Computed values

With DD-PBE0 on HSE06 geometries, we obtain for In on Al's site in α-Al2O3 (R-3c) (charge +1, spin 1/2, about C1 symmetry, nucleus: Al with 6 O at 1.82 to 2.00 Å, 1.86 Å from the atom with the most spin) (remark: the isotropic part lacks core polarization) a ²⁷Al isotropic hyperfine coupling constant of -29.9 MHz and a ²⁷Al anisotropic hyperfine constant b (A∥ = a + 2b) of 0.85 MHz.